Computed values

Q: What does WC give for Al3Ag2Ni (space group No. 123) (+0.75% biaxial strain in the (001) plane)?
A: The average DOS within approximately ±0.2 eV of the Fermi level is 0.274 states/eV per atom.

Task: estimate the DFT (PBEsol) result for MoW2Ta (space group No. 10).
Answer: average DOS within approximately ±0.2 eV of the Fermi level 0.378 states/eV per atom and average band velocity magnitude at EF 7.588 10⁵ m/s

Task: estimate the DFT (r2SCAN) result for Sn2Cu3Pd3 (space group No. 166) (at 8 GPa).
Answer: average DOS within approximately ±0.2 eV of the Fermi level 0.271 states/eV per atom

Q: What does WC give for PdTiZrSi3 (space group No. 38)?
A: The average DOS within approximately ±0.2 eV of the Fermi level is 0.700 states/eV per atom.